Calculated properties

Sc<sub>4</sub>SiPS<sub>2</sub>, (100)-oriented film, around 10 angstroms thick, outermost scandium swapped out for indium
functional: DFT-PBEsol
avg. NN distance r<sub>NN</sub>: 2.599 Å
out-of-plane distance between the outermost atoms: 9.463 Å
substituent–host nearest-neighbor distance in the film: 2.554 Å

YZrB<sub>4</sub>(11-20) [P6/mmm], 6.4 Å thick
functional: DFT (r2SCAN)
avg. NN distance r<sub>NN</sub>: 2.012 Å
z<sub>max</sub> − z<sub>min</sub> of the slab's atomic positions: 5.395 Å
min. internuclear distance: 1.690 Å

Mg<sub>3</sub>Sc<sub>3</sub>Pd<sub>2</sub>Au(10-10) [P-62m], 6.2 Å thick
functional: DFT (r2SCAN)
avg. NN distance r<sub>NN</sub>: 2.679 Å
z<sub>max</sub> − z<sub>min</sub> of the slab's atomic positions: 4.618 Å
min. internuclear distance: 2.628 Å

YGaI<sub>4</sub> [C2/m], isolated sheet, 2 ML
functional: r²SCAN+rVV10
avg. NN distance r<sub>NN</sub>: 3.044 Å
out-of-plane distance between the outermost atoms: 10.35 Å
mean layer spacing: 6.856 Å